DFT results

Q: What does r²SCAN give for orthorhombic perovskite O₃SrTc (Pnma, no. 62)?
A: The volume is 12.4 Å³/atom.

Task: estimate the r²SCAN result for N₃NaSi₂ (Cmc2₁, no. 36).
Answer: lattice thermal conductivity along a at 300 K by the Boltzmann equation in r2SCAN 34.08 W/(m K), lattice thermal conductivity along b at 300 K by the Boltzmann equation in r2SCAN 39.93 W/(m K), lattice thermal conductivity along c at 300 K by the Boltzmann equation in r2SCAN 42.19 W/(m K), free path beyond which half of the heat is carried at 300 K by the Boltzmann equation in r2SCAN 188.5 nm, mean lattice thermal conductivity with one isotope of each element at 300 K by the Boltzmann equation in r2SCAN 38.95 W/(m K) and share of the heat-carrying phonons' scattering that is by four-phonon collisions at 300 K by the Boltzmann equation in r2SCAN 5.5 %